First-principles data

willemite-II silicon nitride in I-43d, at 20 GPa by HSE → computed electronic band gap 5.62 eV [measured: Si3N4 (amorphous) at ambient pressure: band gap = 5.0 eV (approximate value)]